First-principles data

Within LDA, TiCoSi [P-62m] is found to have a density of electronic states g(E) within roughly 0.4 eV on either side of the Fermi level of 0.739 states/eV per atom.
SrMgAl$_{4}$ [P6/mmm, No. 191] was studied in PET-OMat-S (machine-learned potential) (remark: without LO-TO splitting), where its highest optical phonon frequency at Γ equals 306 cm⁻¹.
Within r²SCAN, H$_{2}$V$_{2}$O$_{5}$ [C2/m, No. 12] is found to have a density of electronic states g(E) within roughly 0.2 eV on either side of the Fermi level of 0.202 states/eV per atom, a DOS spin polarization near E$_{F}$ of 100 % and a maximum spin magnetic moment on a single atom of 0.870 Bohr magnetons.
Within r²SCAN, a (100) slab of RuIr$_{4}$ [I4/m, No. 87] (9.0 Å film) is found to have a nearest-neighbor distance averaged over all atoms of 2.624 Å, a vertical distance between the film's topmost and bottommost nuclei of 8.150 Å and a shortest interatomic contact of 2.591 Å.
La$_{8}$As$_{3}$PSe$_{4}$ [R$\bar{3}$m, No. 166] was studied in HSE06, where its density of electronic states g(E) within roughly 0.4 eV on either side of the Fermi level equals 0.343 states/eV per atom.
Within HSE06, a (110) slab of VMo [Fd$\bar{3}$m, No. 227] (12.9 Å film) is found to have a density of electronic states g(E) within roughly 0.2 eV on either side of the Fermi level of 0.729 states/eV per atom.
A (101)-oriented film of Ti$_{2}$Ni (about 14 Å thick ({310} on the underlying cubic axes)) was studied in vdW-DF3-opt2, where its electron work function equals 3.44 eV.
A (010) slab of CaAgSb [Pnma, No. 62] (9.1 Å film) was studied in LDA (remark: doubtful: it includes the strain energy of another functional's geometry), where its E$_{surf}$ equals 0.93 J/m^2.